First-principles data

crystal  symmetry  functional  upper limit on the depth of the polar energy well [meV per atom]  energy of the nonpolar reference structure relative to the polar phase [meV per atom]
In4SeS3  Pmn21  r²SCAN+rVV10  40.4  40.4
α-germanium telluride  -  r²SCAN+rVV10  25.3  25.3
V2MoO8  #8  r²SCAN+rVV10  41.8  41.8
Ag2GeTe2Se  #36  r²SCAN+rVV10  8.8  8.8
silicon monotelluride (SiTe)  #8  r²SCAN+rVV10  3.7  3.7
In4Se3S  Pmn21  r²SCAN+rVV10  21.0  21.0
ordered Sn0.125Ge0.875Te  #160  r²SCAN+rVV10  19.5  19.5
orthorhombic silver indium selenide  -  r²SCAN+rVV10  43.3  43.3